{"formula": "AgRh2Ca8", "sg": "Cm, No. 8", "xc": "r2SCAN", "Ca 3d PDOS at E_F (states/eV/Ca atom)": 0.42, "Rh 4d PDOS at E_F (states/eV/Rh atom)": 0.20, "Ag 4d PDOS at E_F (states/eV/Ag atom)": 0.024}
{"formula": "La6Ag2Al", "sg": "Immm", "xc": "r2SCAN", "ρλ along the worst axis [×10⁻¹⁶ Ω m²]": 31.7, "transport spin polarization [%]": -5}